Calculated properties

Compound & Space group & Case & Functional & Remark & Result \\
\hline
InTaO4 (indium tantalate) & Cmmm, No. 65 & (1 0 0) slab, 6.8 Å film & r²SCAN & - & γ_surf 1.82 J/m^2 \\
RbMnO4 (rubidium permanganate) & Pnma, No. 62 & (0 0 1) slab, 3.8 Å film & r²SCAN+SOC & - & VBM depth below vacuum 7.63 eV \\
BaSr3Rh2H10 & Pmm2, No. 25 & - & AM05 & doubtful: it includes the strain energy of another functional's geometry & formation energy -0.64 eV atom⁻¹ \\
HfZrO4 & Pc & (010) surface, 5.0 Å film & PBEsol & - & mean NN distance 1.999 angstrom; separation of the film's two opposite outermost atomic planes 4.186 angstrom; min. internuclear distance 1.950 angstrom \\
LaYSeS & R3m, No. 160 & neutral Y vacancy, 28-atom cell & r²SCAN & - & density of states within about 0.4 eV of the Fermi energy 0.417 states/eV per atom \\
GeBiTe3 & P-1, No. 2 & - & r²SCAN & - & a 4.273 angstrom; b lattice parameter 6.189 angstrom; unit cell dimension c 12.26 angstrom \\
NbVN2 (1 0 0) surface & Imm2, No. 44 & 4.3 Å film & r²SCAN & - & density of states within about 0.2 eV of the Fermi energy 0.794 states/eV per atom \\
SrMgPdAg (11-20) surface & R3m, No. 160 & 4.6 Å film & HISS+SOC & doubtful & work function φ 3.46 eV \\
TiNb2TaC4 & P4/mmm, No. 123 & - & PBEsol & - & B_0 317 GPa \\
Zr4GeP2 & P21/m, No. 11 & - & r²SCAN & - & a 3.738 angstrom; b lattice parameter 12.41 angstrom; unit cell dimension c 6.290 angstrom \\
SrAg4Zn & P-6m2, No. 187 & - & r²SCAN & - & B_0 69 GPa \\
SiP (silicon phosphide) & R3m, No. 160 & two-dimensional structure, 1 layer & r²SCAN+D3(BJ) & - & hole conductivity effective mass (directional harmonic mean) 2.792 m_e \\